Simulation summary

Task: estimate the r2SCAN meta-GGA result for aluminum arsenide in F-43m, cubic (compression ∥ [111], all other σij = 0) (remark: past the first instability in r2SCAN).
Answer: min. Al-As distance at max. stress (neighbors defined at zero strain) 2.35 Å and length of the longest original Al–As bond at the stress maximum 2.47 Å